First-principles data

formula & system & functional & remark & (+2/+1) charge transition level above the VBM of 4H-SiC [eV] \\
\hline
P_Si + H near the 4H-SiC/SiO2 interface (polar faces) & 4H-SiC(0001) Si-face/SiO2, interface no. 1, 3.2 Å on the semiconductor side & hybrid DFT (HSE06) & one site in one model; a metastable level; the passivant doesn't stay bonded at the defect; this method missed its lab check & 1.35 \\